HfZr2PdNiCuAl3 [Pm] by PET-OMat-S (machine-learned potential) -> E_form -0.60 eV/atom
Ru-Ir compound Ru5Ir4 [I4/mmm] by SG4 (remark: doubtful: it includes the strain energy of another functional's geometry) -> E_form -0.01 eV/atom
Cs2Rb4Au6SbAs3 [Pm] by AM05 -> E_form -0.44 eV/atom
barium copper cadmium sulfide Ba2Cu2Cd2S5 [C2/m] by r2SCAN+SOC (remark: doubtful: it includes the strain energy of another functional's geometry) -> E_form -1.26 eV/atom
Ru-Pt compound RuPt [R-3m] by DFT-r2SCAN -> E_form -0.02 eV/atom
In3Au2SbP4 [Cm] by MACE-MPA-0 (machine-learned potential) -> E_form 0.09 eV/atom
LaYAsSb [R3m] by DFT-HSE06 (remark: doubtful: it includes the strain energy of another functional's geometry) -> E_form -1.61 eV/atom
sodium lithium zinc selenide NaLiZnSe2 [C2/m] by DFT-PBEsol -> E_form -0.96 eV/atom
magnesium lutetium aluminum oxide MgLuAlO4 [R3m] by r2SCAN+D3(BJ) -> E_form -3.41 eV/atom
Y-Zr-In compound YZr5In6 [Immm] by DFT-PBEsol -> E_form -0.39 eV/atom
Nb6Mn7 [R-3m] by DFT-r2SCAN -> E_form 0.11 eV/atom
Fe-Pt-Pd-Ni compound Fe4Pt2Pd2Ni [C2/m] by DFT-r2SCAN -> E_form -0.18 eV/atom
Sc2CoSiGe [C2/m] by SevenNet-0 (machine-learned potential) -> E_form -0.88 eV/atom
magnesium lutetium scandium boride MgLuScB6 [P-6m2] by TM -> E_form -0.59 eV/atom
Ti5GeSb2 [I4/mcm] by DFT-r2SCAN -> E_form -0.67 eV/atom
Co6AgCu7 [Amm2] by DFT-r2SCAN -> E_form 0.14 eV/atom
Ta-W-Mo compound TaW3Mo4 [Immm] by MS-B86bl (remark: doubtful: it includes the strain energy of another functional's geometry) -> E_form -0.06 eV/atom
AgGaSTe [Cc] by MACE-MPA-0 (machine-learned potential) -> E_form -0.39 eV/atom
InGa2As2Sb [I-4m2] by optPBE-vdW (remark: doubtful: it includes the strain energy of another functional's geometry) -> E_form -0.20 eV/atom
Fe-Pt-Ni compound Fe4Pt4Ni [I4/mmm] by BEEF-vdW (remark: doubtful: it includes the strain energy of another functional's geometry) -> E_form -0.11 eV/atom
Hf-Zr-Ag compound HfZr4Ag [P4/mmm] by DFT-HSE06 (remark: doubtful: it includes the strain energy of another functional's geometry) -> E_form 0.01 eV/atom
Sc2SbSe [P-6m2] by mBEEF (remark: doubtful: it includes the strain energy of another functional's geometry) -> E_form -1.34 eV/atom
GaAl4P2As3 [R3m] by DFT-r2SCAN -> E_form -0.63 eV/atom
tantalum titanium vanadium carbide Ta3TiVC5 [I4mm] by DFT-r2SCAN -> E_form -0.78 eV/atom